Simulation summary

With GFN1-xTB (tight binding), we obtain for C2GeSi (#187) (ε_biax = -2.25% in the (10-10) plane) a strain energy per atom of 9.342 meV atom⁻¹ and a half-trace of the in-plane stress tensor (compression negative) of -3.724 GPa.
Calculations on BiO4Re (#63) (-3% uniaxial deformation along [001], cell otherwise fixed) with PET-MAD-S 1.6 (machine-learned potential) yield a strain energy per atom of 8.844 meV atom⁻¹ and a σ (uniaxial, tension positive) of -7.433 GPa.
With EAM (force field), we obtain for AlCo (#25) (-2.25% [001] uniaxial strain) (remark: doubtful: it relaxed to a cell whose proportions differ from the given one's by over 8%) a strain energy per atom of 2.172 meV atom⁻¹ and a σ (uniaxial, tension positive) of -2.575 GPa.
Calculations on Mg5ZnO6 (C2/m) (-3% biaxial strain in the (001) plane) with rigid-ion Morse (force field) yield a strain energy per atom of 19.71 meV atom⁻¹ and a half-trace of the in-plane stress tensor (compression negative) of -11.63 GPa.
With PET-OMat-S (machine-learned potential), we obtain for Bi2FeO6Sc (#146) (ε_biax = +1% in the (0001) plane) a strain energy per atom of 2.322 meV atom⁻¹ and a half-trace of the in-plane stress tensor (compression negative) of 2.682 GPa.
With PET-OMat-S (machine-learned potential), we obtain for MoW6 (#69) (-0.75% [010] uniaxial strain) a strain energy per atom of 1.037 meV atom⁻¹ and a σ (uniaxial, tension positive) of -2.708 GPa.
Calculations on CHf2N (#166) (+1% uniaxial deformation along [100], cell otherwise fixed) with CHGNet 0.3.0 (machine-learned potential) yield a strain energy per atom of 1.597 meV atom⁻¹ and a σ (uniaxial, tension positive) of 4.185 GPa.
With PET-MAD-S 1.6 (machine-learned potential), we obtain for NbO6Sr2Ti (#123) (+1.6% [001] uniaxial strain) a strain energy per atom of 2.699 meV atom⁻¹ and a σ (uniaxial, tension positive) of 4.252 GPa.
Calculations on Bi3LiSe6Tl2 (#12) (+1.5% biaxial (010) strain at constant perpendicular cell length) with DFT (PBE) yield a strain energy per atom of 2.869 meV atom⁻¹ and a half-trace of the in-plane stress tensor (compression negative) of 1.093 GPa.
Calculations on HfO6Pb2Ti (#99) (ε_biax = +3% in the (001) plane) with MACE-MPA-0 (machine-learned potential) yield a strain energy per atom of 16.08 meV atom⁻¹ and a half-trace of the in-plane stress tensor (compression negative) of 6.249 GPa.
With BLYP, we obtain for CdO4Zn3 (#6) (+3% biaxial (001) strain at constant perpendicular cell length) a strain energy per atom of 17.41 meV atom⁻¹ and a half-trace of the in-plane stress tensor (compression negative) of 6.325 GPa.
Calculations on Na2Zn3Te4 (P-43m) (+1% biaxial strain in the (111) plane, other dimensions held) with MACE-MPA-0 (machine-learned potential) yield a strain energy per atom of 1.251 meV atom⁻¹ and a half-trace of the in-plane stress tensor (compression negative) of 0.621 GPa.